[MS-PBEl] Rh7Sn3 (C2/m) (remark: doubtful: it includes the strain energy of another functional's geometry): ΔH_f = -0.35 eV/atom
[LAK] HfTaZr2Ge2 (P4mm): ΔH_f = -0.35 eV/atom
[r2SCAN] Y2Sc6SbAs7 (Imm2): ΔH_f = -1.57 eV/atom
[r2SCAN+D3(BJ)] CH8N4O4Te (P-1): ΔH_f = -0.48 eV/atom
[PBEsol] ordered Ba0.5Sr0.5SeO4 (P-3m1): ΔH_f = -1.73 eV/atom
[LDA] Cd6SnSSe6 (R3m) (remark: doubtful: it includes the strain energy of another functional's geometry): ΔH_f = -0.46 eV/atom
[TM] Mg3WAu12 (P4/mmm) (remark: doubtful: it includes the strain energy of another functional's geometry): ΔH_f = -0.06 eV/atom
[r2SCAN] SrCrF6 (R-3m): ΔH_f = -3.35 eV/atom
[RPA@r2SCAN] TaRuCo2 (I4/mmm) (remark: doubtful: it includes the strain energy of another functional's geometry): ΔH_f = -0.10 eV/atom
[r2SCAN+D3(BJ)] AuCuCl6 (R-3) (remark: doubtful: it includes the strain energy of another functional's geometry): ΔH_f = -0.39 eV/atom
[PBEsol] Nb2SB MAX phase: ΔH_f = -0.98 eV/atom
[vdW-DF2] Fe5CoRh2 (P4/mmm) (remark: doubtful: it includes the strain energy of another functional's geometry): ΔH_f = 0.06 eV/atom